1. Sc6Ir3Cu2Ag in Immm: r²SCAN+SOC formation energy -0.74 eV per atom
2. Cu2CdSiTeS3 in Cm: PBEsol formation energy -0.42 eV per atom
3. Mo2CuGa in Pmmm: PET-MAD-S 1.6 (machine-learned potential) formation energy 0.08 eV per atom
4. Cd2SiGeP2Bi2 in C2: r2SCAN formation energy 0.05 eV per atom
5. CdHgZn2Te3Se in Cm: PBEsol formation energy -0.36 eV per atom
6. AgAu2TlTiS4 in P-42m: PBEsol formation energy -0.48 eV per atom
7. Na3LiH4Te4 in P1: r2SCAN (remark: doubtful) formation energy -0.49 eV per atom
8. CdLaZnIn2 in I-4m2: PET-MAD-S 1.6 (machine-learned potential) formation energy -0.40 eV per atom
9. Ga6Se5S in Cm: HSE06+D3(BJ) formation energy -0.69 eV per atom
10. Be6ZnS2Se5 in R3m: PET-OMAD-S (machine-learned potential) formation energy -0.84 eV per atom
11. PbZn3TeSSe2 in Cm: PET-OMat-S (machine-learned potential) formation energy -0.53 eV per atom
12. ZnTlF6 in P-1: r²SCAN+D3(BJ)+SOC (remark: doubtful: it includes the strain energy of another functional's geometry) formation energy -1.89 eV per atom
13. pyrite-type MgSe2: LDA (remark: doubtful: it includes the strain energy of another functional's geometry) formation energy -0.85 eV per atom
14. BaCoF6 in R-3m: mBEEF (remark: doubtful: it includes the strain energy of another functional's geometry) formation energy -2.75 eV per atom
15. Cu2Ni4Sn3Sb3 in R32: PET-OMat-S (machine-learned potential) formation energy -0.19 eV per atom
16. Mg2SnGeO6 in C2/m: r²SCAN+D3(BJ) formation energy -2.23 eV per atom
17. GaAl3P3As in Pm: LDA formation energy -0.52 eV per atom
18. Ti2MoNi in P4/mmm: rVV10 formation energy -0.27 eV per atom
19. ordered Mg0.25Hg0.75S in C2/m: SevenNet-l3i5 (machine-learned potential) formation energy -0.33 eV per atom
20. ScZnAlO4 in R3m: rVV10 (remark: doubtful: it includes the strain energy of another functional's geometry) formation energy -2.94 eV per atom
21. Ti2Nb2VFe in C2/m: PET-OMat-S (machine-learned potential) formation energy 0.01 eV per atom
22. Ba3SnS4O in R3m: r2SCAN formation energy -1.93 eV per atom
23. Mo7Cu in P4/mmm: mBEEF (remark: doubtful: it includes the strain energy of another functional's geometry) formation energy 0.17 eV per atom
24. NbVPd2 in P4/mmm: MACE-MPA-0 (machine-learned potential) formation energy -0.25 eV per atom
25. W2Mo2SiGe7 in I4mm: PBEsol formation energy -0.18 eV per atom
26. Ta2GaC in R3m: AM05 (remark: doubtful: it includes the strain energy of another functional's geometry) formation energy -0.59 eV per atom
27. Ti3Ir2PtAl3 in P-62m: TM formation energy -0.84 eV per atom
28. ScAgAlSn in Pmmm: LAK formation energy -0.23 eV per atom
29. Cu2ZnBr4 in P-42m: LDA formation energy -0.75 eV per atom
30. Cu2AgZn in P4mm: LDA (remark: doubtful: it relaxed to a cell whose proportions differ from the given one's by over 8%) formation energy -0.04 eV per atom
31. ZrTaHf2 in Fm-3m: r2SCAN formation energy 0.20 eV per atom
32. La2Pd4PtAu3Ag2 in Pm: HSE06 formation energy -0.72 eV per atom